When MgSnBi2 (space group I-42d) is calculated with r2SCAN+rVV10, the formation energy is -0.03 eV per atom.
When lithium trisilicate (space group Pbcm) is calculated with r2SCAN+rVV10, the formation energy is -2.91 eV per atom.